Computed values

Task: estimate the rVV10 result for SnMoS4 in Cm, monoclinic.
Answer: unit cell dimension a 5.953 Å, unit-cell parameter b 3.437 Å, c 12.35 Å, density 4.568 g cm⁻³, mean nearest-neighbor separation 2.538 Å and Mo–neighbour distance averaged over the 6 closest atoms 2.495 Å

Q: What does r²SCAN+D3(BJ) give for CdSnZnO3 in P2_1/m, monoclinic?
A: The unit cell dimension a is 5.048 Å, the unit-cell parameter b is 4.324 Å and the c is 7.491 Å.

Q: What does r2SCAN meta-GGA give for Cd substituting for Al (next to 6 Al, 2 Nb and 4 Ti) in Ti4NbAl5 in Cm (1 in 15)?
A: The unit cell dimension a is 17.58 Å, the unit-cell parameter b is 2.909 Å, the c is 6.704 Å, the ⟨d⟩ from the doped site to its 12 NNs is 2.901 Å and the relative change in mean atomic volume is 1.071 %.

Task: estimate the r2SCAN meta-GGA result for Pb incorporated on the Al sublattice (Pb(Al)) in ScIn2Al2N5 in Imm2, orthorhombic (substituted fraction x = 1/10).
Answer: unit cell dimension a 3.359 Å, unit-cell parameter b 17.11 Å, c 4.669 Å, ⟨d⟩ from the doped site to its 4 NNs 2.265 Å and relative change in mean atomic volume 2.667 %

Q: What does DFT (PBEsol) give for V2TaNb2C5 in C2/m, monoclinic?
A: The unit cell dimension a is 10.18 Å, the unit-cell parameter b is 3.067 Å and the c is 7.506 Å.

Task: estimate the r2SCAN meta-GGA result for Cu incorporated on the Si sublattice (Cu(Si)) in LaPd2Al4Si in P4/nmm, tetragonal (substituted fraction x = 1/4).
Answer: unit cell dimension a 5.981 Å, c 8.265 Å, ⟨d⟩ from the doped site to its 5 NNs 2.555 Å and relative change in mean atomic volume -0.125 %

Task: estimate the HSE06 hybrid DFT result for Cl incorporated on the O sublattice (Cl(O)) (next to 3 V) in CaV2O5 in P2_1/m, monoclinic (substituted fraction x = 1/20).
Answer: unit cell dimension a 5.148 Å, unit-cell parameter b 3.559 Å, c 11.68 Å, ⟨d⟩ from the doped site to its 3 NNs 2.421 Å and relative change in mean atomic volume 5.825 %

Task: estimate the DFT (PBEsol) result for a (100) slab of Ti2MoAl3 (around 8 Å in thickness, indices relative to the ordered structure's axes).
Answer: unit cell dimension a 4.196 Å, unit-cell parameter b 10.83 Å, mean nearest-neighbor separation 2.637 Å and distance between the outermost atomic planes 6.178 Å